{"compound": "PtPd3", "space_group": "Pmm2", "method": "EAM (force field)", "V/N [Å³ per atom]": 14.7}
{"compound": "In3AlP3As", "space_group": "Amm2", "method": "r2SCAN meta-GGA", "V/N [Å³ per atom]": 25.0}